Computed values

- bare monoclinic HfO2(001), etch step PF3(g) → F (on 2 Hf) + PF2 (on 1 Hf and 1 O) (PF3 breaking its P-F bond), 1.06 nm² cell: HSE06-D3(BJ)//r²SCAN+rVV10 (remark: not checked against measurements; the surface is metastable, as it has a lower form) activation barrier (from the adsorbed state) 0.05 eV, transition-state energy (relative to the separated reactants) -0.71 eV, reverse barrier 2.51 eV, overall barrier (largest rise from any state to a later one) 0.05 eV
- nickel disilicide (NiSi₂) (#225), Cu replacing Si: RPBE + defect scattering theory (remark: not checked against measurements; the real crystal may never be dilute in its defects) residual resistivity in the dilute limit 6.66 μΩ cm per at.%